[DFT-r2SCAN] orthorhombic disilicon dinitride oxide, interstitial aluminum (Al_i) diffusion, +3 charge state: migration barrier (along [0 0 1]) = 0.82 eV, upper bound on the migration barrier (within the (1 0 0) plane) = 3.52 eV, upper bound on the migration barrier (in all three dimensions) = 3.69 eV